Simulation summary

Q: What does HSE06 give for Hf$_{2}$CrIr (P4/mmm)?
A: The calculated E$_{g}$ is 0.00 eV.

Q: What does rVV10 give for Sn$_{3}$HfSSe$_{7}$ (Cm)?
A: The ΔH$_{f}$ is -0.56 eV/atom.

Q: What does HSE03+SOC give for Au3Ni4In2 (C2/m) (+1% biaxial strain in the (001) plane)?
A: The N(E) within ~0.2 eV of E$_{F}$ is 0.372 states/eV per atom.

Task: estimate the r2SCANh result for Ba3Ti2O7 (Imm2).
Answer: calculated minimum direct band gap 3.461 eV